{"formula": "free-standing (110) slab of monoclinic (P21/c) HfO2 with 8 cation layers", "case": "biaxially strained by -3%, no adsorbates", "xc": "HSE06 on r2SCAN+rVV10 geometries", "remark": "not checked against measurements", "specific surface energy (mean of both faces, relative to the equally strained crystal) [J/m²]": 1.66, "E − E_bulk(monoclinic P21/c, unstrained) [meV per cation]": 547.6, "energy of the equally strained parent crystal relative to the unstrained bulk monoclinic (P21/c) phase [meV per cation]": 87.5, "size of the vacuum-level shift from one face to the other [eV]": 0.00}
{"formula": "vacuum-separated ZrO2 (100) slab containing 6 cation planes and constructed from the non-centrosymmetric orthorhombic structure (space group Pca2_1)", "case": "c as the polar axis, 1 O removed from each side per 26 Å² cell, 2 Cl added for every O removed", "xc": "HSE06 on r2SCAN+rVV10 geometries", "remark": "not checked against measurements", "specific surface energy (mean of both faces, relative to the crystal and free HCl and H2O at 0 K) [J/m²]": 0.94, "E − E_ref (ref.: bulk monoclinic P21/c with isolated HCl and H2O at 0 K) [meV per cation]": 313.1, "relative energy of the parent bulk polymorph, referenced to bulk monoclinic P21/c [meV per cation]": 62.7, "reaction energy relative to the bare film per O replaced by 2 Cl, consuming HCl and releasing H2O (negative if favorable) [eV]": -0.704, "size of the vacuum-level shift from one face to the other [eV]": 0.00, "Δ(E_vac − E_VBM) relative to the bare film (bulk VBM, mean of the two faces) [eV]": 0.73}
{"formula": "a free-standing (011) film of 8 cation layers cut from monoclinic (P21/c) Hf0.5Zr0.5O2", "case": "Hf and Zr in alternate planes, with 2 H2O taken up on each face per 38 Å² cell", "xc": "r2SCAN+rVV10", "remark": "this method missed its lab check", "specific surface energy (mean of both faces, relative to the crystal and free H2O at 0 K) [J/m²]": 0.27, "binding energy per adsorbed H2O relative to the pristine film (negative for favorable binding) [eV]": -1.899}